Computed values

With r²SCAN ΔSCF, we obtain for an In atom (neighbours O at 2.03, 2.13, 2.16, 2.22 and 2.29 Å; nearest metal Zn at 3.07 Å; 2.91 Å from the defect) at interstitial H (charge +1; as a hydroxyl; nearest metals Zn at 2.4 Å, Zn at 2.4 Å, In at 2.6 Å, Zn at 2.7 Å and In at 2.9 Å) in non-crystalline InGaZnO4 formed by cooling at 3 kelvin per picosecond (remark: not checked against measurements; a learned potential made the glass; without the cell's charged background, about 0.2 eV higher per unit of positive charge) a ΔBE(In 3d) relative to the In mean in the defect-free film of 0.26 eV.